## interstitial C at the Σ3 (112)[1-10] symmetric tilt grain boundary in fluorite CoSi2, 0.96 solute atoms per nm²
r2SCAN results
remark: not checked against measurements
segregation energy from the same sort of site in bulk CoSi2 (negative if bound) (most stable site): -1.15 eV